Crystal	System	Functional	Remark	Average BEC of Zr along a [e]	avg. Zr Born effective charge (BEC, bb component) [e]	Born effective charge along c averaged over all Zr ions [e]	Average BEC of O along a [e]	avg. O Born effective charge (BEC, bb component) [e]	Born effective charge along c averaged over all O ions [e]
perovskite superlattice with BaTiO₃ and BaZrO₃ layered parallel to the (001) plane	3 and 1 cation planes in turn, stress-free, space group Pmc21, pseudocubic axes a ≤ b	PBEsol on r2SCAN+rVV10 geometries	not checked against measurements	6.30	6.30	6.87	-2.80	-2.80	-3.07